Simulation summary

MgInGaHfO6 (R3, no. 146) by DFT (PBEsol) → cell volume per atom 11.3 Å3/atom
Si2CGe (Fmm2) by hybrid DFT (HSE06) (remark: without LO-TO splitting) → top zone-centre optical mode 717 cm^-1